Computed values

r2SCAN meta-GGA predicts that interstitial O next to a vacancy of Al in Zr3Al in Pm-3m (remark: not checked against measurements) has a formation energy relative to that of O's most stable site (extreme Zr-rich limit, where a native defect costs no energy) of 1.64 eV, a formation energy relative to that of O's most stable site (extreme Al-rich limit, where a native defect costs no energy) of 2.93 eV and a formation energy relative to that of O's most stable site (chemical potentials midway between their two extremes) of 2.29 eV.
DFT (PBEsol) predicts that the O-vacancy pair (O_i–v_V) in vanadium trialuminide in I4/mmm, no. 139 (tetragonal D0_22-ordered, space group I4/mmm (No. 139)) (remark: not checked against measurements) has a formation energy relative to that of O's most stable site (extreme Al-rich limit, where a native defect costs no energy) of 0.00 eV, a formation energy relative to that of O's most stable site (extreme V-rich limit, where a native defect costs no energy) of 0.61 eV and a formation energy relative to that of O's most stable site (chemical potentials midway between their two extremes) of 0.00 eV.